Simulation summary

We ran rev-vdW-DF2 on an atomically thin sheet of GeSb<sub>2</sub>Te<sub>4</sub> in R3m (2 layers) (remark: doubtful) and found that its vacuum work function is 5.29 eV.